DFT results

Task: estimate the r²SCAN result for Sn2InN (R-3m).
Answer: V/N 20.8 Å³ per atom

Task: estimate the HSE result for HgF (I4/mmm).
Answer: computed band-gap energy 1.98 eV